DFT results

LaPd [Cmcm] by PET-MAD-S 1.6 (machine-learned potential) → lowest optical phonon at the zone centre (negative if imaginary) 56.18 cm⁻¹
MnRuNiAl [F-43m] by AM05 → volume 12.4 Å³ per atom
Cs2ZnCl2Br2 [I4/mmm] by r2SCAN-L → mean electron mass 0.53 electron masses
InSiP [R3m] by PET-MAD-S 1.6 (machine-learned potential) → lowest optical phonon at the zone centre (negative if imaginary) 49.62 cm⁻¹, mean lattice thermal conductivity at 300 K 34.31 W/(m K), lattice thermal conductivity across the c axis at 300 K 38.40 W/(m K), lattice thermal conductivity along the c axis at 300 K 26.13 W/(m K), mean lattice thermal conductivity at 300 K with a single isotope of each element 34.81 W/(m K)
ZrTiGeS6 [P3m1] by HSE06+D3(BJ) → energy of formation -1.26 eV per atom
Hf4Se4TeS3 [P3m1] by r2SCAN+D3(BJ) → volume 25.3 Å³ per atom
ordered BeSe0.5S0.5 [Cmmm] by HSE06 hybrid DFT → mean electron mass 0.44 electron masses
BGaAlP3 [P3m1] by SCAN+rVV10 → theoretical band gap 1.26 eV
BP [P63/mmc] by TM → energy of formation 0.70 eV per atom [measured: BP (phase not stated): formation enthalpy = -27.6 kcal/mol (298 K, crystalline, fluorine bomb calorimetry)]
Cs3Rb5Te4 [Pm] by WC (remark: doubtful: it includes the strain energy of another functional's geometry) → energy of mixing from Cs2Te and Rb2Te in the Pnma structure 9.435 meV/atom
Ba2AgO3 [Immm] by DFT (PBEsol) → elastic Debye temperature 310.6 K
ZnSiAs2 [Pna21] by r2SCAN meta-GGA → highest zone-centre vibration of the computed cell 407.9 cm⁻¹
Cd6S5Se [P-3m1] by WC (remark: doubtful: it includes the strain energy of another functional's geometry) → energy of formation -0.53 eV per atom
CsKOsO4 [I-4] by r2SCAN meta-GGA (remark: without LO-TO splitting) → top optical phonon 895 cm⁻¹
CsAcTeSe [R3m], ε_[11-20] = -0.5%, uniaxial by r2SCAN meta-GGA → mean transverse strain 0.135 %
orthorhombic CuGeO3 [Pmma], ε_[010] = -1%, uniaxial by PBEsol+D3(BJ) (remark: not the ground state) → net moment 0.19 μB per atom